compound; system; functional; remark; energy of the parent bulk crystal relative to the bulk monoclinic (P21/c) phase [meV per cation]
a free-standing (001) film of 3 cation layers cut from polar orthorhombic (Pca21) HfO2; polar axis c, 1×2 cell, with 1 × (O²⁻ added on the positive face and O²⁻ taken off on the negative face) per 52 Å² cell; LDA on r2SCAN+rVV10 geometries; not checked against measurements; 48.6
unsupported 8-cation-layer (101) slab cleaved from ferroelectric o-Hf0.5Zr0.5O2 (Pca21); polar axis c, Hf and Zr in alternate planes, with 1 × (O²⁻ added on the positive face and O²⁻ taken off on the negative face) per 37 Å² cell; r2SCAN+rVV10; not checked against measurements; 38.7
vacuum-separated ZrO2 (112) slab containing 4 cation planes and constructed from the tetragonal structure (space group P42/nmc); indexed with a = 3.6 Å, b = 3.6 Å, c = 5.2 Å, no adsorbates; HSE06 on r2SCAN+rVV10 geometries; not checked against measurements; 95.3